{"formula": "rhombohedral InSc3Si4O14", "sg": "R-3m, rhombohedral", "xc": "PBEsol", "remark": "doubtful: the cell and its end members may not have kept one structure", "In2Si2O7–Sc2Si2O7 mixing energy (Fd-3m endmembers as reference) [meV/atom]": 9.94}